{"formula": "low-density amorphous InGaZnO4 (5.53 g/cm³)", "case": "O atom (bonded to 1 Ga and 2 Zn at 1.77 to 1.99 Å), undefected host, quenched structure no. 3", "xc": "DFT-r2SCAN", "remark": "such values missed their lab check; a learned potential made the glass; the sign means little, as η is near 1", "¹⁷O quadrupole coupling C_Q (eQV_zz/h) [MHz]": -4.83, "EFG tensor asymmetry": 0.99}